The reaction SiH2(g) + H* → SiH3* (insertion in a surface bond) at a surface N atom on H-passivated InN(000-1) (three-quarters of the surface atoms H-terminated, A = 1.30 nm² per cell) was studied in r2SCAN+rVV10, where its transition-state interatomic distance of the Si–N bond made in the reaction equals 1.98 Å, its transition-state interatomic distance of the Si–H bond made in the reaction equals 1.59 Å, its R(N-H) in the transition-state geometry, bond broken equals 1.30 Å and its minimum possible magnitude of the imaginary frequency at the saddle point equals 1336 1/cm.